First-principles data

crystal	symmetry	functional	distance to the next valence band [eV]
RbTl(BH4)2	R-3m, rhombohedral	r²SCAN	0.80